compound & symmetry & theory & result & measured \\
\hline
cubic BRh6Ta2 & Fm-3m, cubic & DFT (r2SCAN) & Re(ε) at 633 nm 24; ε″(633 nm) 20 & - \\
hexagonal CoGeMn & P-62m, hexagonal & DFT (r2SCAN) & reflectivity at 450 nm 54 %; reflectivity at 550 nm 54 %; reflectivity at 633 nm 53 %; reflectivity at 650 nm 53 % & - \\
monoclinic Cs4GeP4S12 & C2/c, monoclinic & r2SCAN+rVV10 & shear elastic modulus 5.8 GPa; E-modulus 15.2 GPa; Poisson's ratio σ 0.30; density 3.01 g cm⁻³; modulus of hydrostatic compression 12.6 GPa; elastic anisotropy index Aᵁ 1.4 & Cs4GeP4S12 (monoclinic): density = 2.969 g/cm³ (calculated from X-ray cell) \\
cubic Cu3Se4W & P-43m, cubic & DFT (r2SCAN) & unscreened Drude plasma energy 1.07 eV; energy of the lowest plasmon mode 18.18 eV; solar-weighted absorptance of an optically thick sample 72 %; T_vis of a 10 nm film 52 %; ⟨ε2^inter⟩ (800–2500 nm) 1.4 & - \\